First-principles data

[r²SCAN+U+rVV10] Tl3CoCl6 (Cmc21): distance between the nearest cobalt and chlorine atoms = 2.25 angstrom, distance between the nearest thallium and chlorine atoms = 2.84 angstrom
[r²SCAN] YScPd4Ga2 (P-6m2, hexagonal): distance between the nearest palladium and gallium atoms = 2.59 angstrom, distance between the nearest scandium and palladium atoms = 2.85 angstrom, distance between the nearest yttrium and palladium atoms = 2.94 angstrom
[r²SCAN] Ag3Mn3TiS8 (R-3m, rhombohedral): distance between the nearest manganese and sulfur atoms = 2.45 angstrom, distance between the nearest titanium and sulfur atoms = 2.45 angstrom, distance between the nearest silver and sulfur atoms = 2.68 angstrom
[r²SCAN+rVV10] Ag2Al2TeSe3 (C2): distance between the nearest aluminum and selenium atoms = 2.40 angstrom, distance between the nearest aluminum and tellurium atoms = 2.60 angstrom, distance between the nearest silver and selenium atoms = 2.64 angstrom
[r²SCAN] Pb2YSbO6 (C2/c, monoclinic): distance between the nearest antimony and oxygen atoms = 1.99 angstrom, distance between the nearest yttrium and oxygen atoms = 2.21 angstrom, distance between the nearest lead and oxygen atoms = 2.45 angstrom
[r²SCAN] Rb2ZnGe (Cmcm, orthorhombic): distance between the nearest zinc and germanium atoms = 2.40 angstrom, Rb–Rb nearest-neighbor distance = 3.66 angstrom
[r²SCAN] TiV4W5 (P4/mmm, tetragonal): distance between the nearest vanadium and tungsten atoms = 2.64 angstrom, distance between the nearest titanium and tungsten atoms = 2.75 angstrom
[r²SCAN] KSrCoH6 (F-43m, cubic): distance between the nearest cobalt and hydrogen atoms = 1.55 angstrom, distance between the nearest potassium and hydrogen atoms = 2.69 angstrom, distance between the nearest strontium and hydrogen atoms = 2.69 angstrom
[r²SCAN] CaAg2F4 (Cmmm, orthorhombic): distance between the nearest calcium and fluorine atoms = 2.24 angstrom, distance between the nearest silver and fluorine atoms = 2.46 angstrom
[r²SCAN] Zr2Ni3Ir3 (Pmmm, orthorhombic): distance between the nearest nickel and iridium atoms = 2.70 angstrom, Ni–Ni nearest-neighbor distance = 2.70 angstrom, distance between the nearest zirconium and iridium atoms = 2.70 angstrom
[r²SCAN] Sc12Pd6Bi (Im-3): distance between the nearest scandium and palladium atoms = 2.49 angstrom, distance between the nearest scandium and bismuth atoms = 3.25 angstrom
[r²SCAN] Y2CoSn6 (Cmmm, orthorhombic): distance between the nearest cobalt and tin atoms = 2.65 angstrom, Sn–Sn nearest-neighbor distance = 2.93 angstrom, distance between the nearest yttrium and tin atoms = 3.16 angstrom